Calculated properties

Calculations on celestine (strontium sulfate) (space group Pnma) with HSEsol yield a calculated band gap of 7.9 eV.
With r2SCAN, we obtain for ZnCd$_{3}$Hg$_{2}$S$_{6}$ (space group P1) an effective mass of electrons of 0.12 m_0.
Calculations on Fe$_{6}$Co(0001) surface (space group R$\bar{3}$m) (5.7 Å thin film) with HISS (remark: doubtful: the cells may be in different spin or electronic states, so their differences needn't come from the stated change) yield an electron work function of 4.2 eV.
With MACE-MPA-0+D3(BJ) (machine-learned potential), we obtain for AsSeCl (space group P2$_{1}$/m) a cell volume per atom of 25 A^3/atom.
With PBEsol, we obtain for Tb$_{2}$NiAs$_{2}$ (space group P6$_{3}$/mmc) a density of states N(E) averaged over approximately E$_{F}$ ± 0.4 eV of 2.616 states/eV per atom, a spin polarisation near the Fermi level of -88.54 % and a largest on-site spin moment of 5.887 μB.
With HSE06, we obtain for Au$_{3}$Ag$_{2}$BiIn$_{2}$ (space group Fmmm) a ΔE$_{f}$ of 0.0 eV per atom.
With PBEsol, we obtain for Sr2Sb2O2S3 (space group C2/m) a ΔE$_{f}$ of -1.6 eV per atom.
With LDA, we obtain for Y$_{3}$CuAl$_{5}$(10$\bar{1}$0) surface (space group P$\bar{6}$2m) (18.1 Å thin film) an electron work function of 3.5 eV.
With PBEsol, we obtain for Si$_\text{Ge}$ in ordered BeSn$_{0.5}$Ge$_{0.5}$As$_{2}$ (space group I$\bar{4}$) (sublattice concentration 1/4) an energy of substitution of -0.2 eV.
Calculations on Ta$_{4}$W$_{3}$Mo$_{4}$(110) surface (space group C2/m) (13.3 Å thin film) with MACE-MPA-0 (machine-learned potential) yield a specific surface energy of 3.1 J/m^2.
Calculations on CaAg$_{2}$In (space group P6$_{3}$/mmc) with SevenNet-l3i5 (machine-learned potential) yield a VRH shear modulus G of 19.08 GPa, a Young's modulus (Voigt–Reuss–Hill average) of 50.86 GPa, an elastic tensor component C$_{11}$ of 84.95 GPa, an elastic tensor component C$_{12}$ of 49.65 GPa, an elastic tensor component C$_{13}$ of 31.72 GPa and an elastic tensor component C$_{33}$ of 68.54 GPa.
With r2SCAN, we obtain for Cu$_{4}$GaTe$_{5}$ (space group Cm) a lattice parameter a of 7.246 Å, a lattice parameter b of 4.183 Å and a cell parameter along the c axis of 17.25 Å.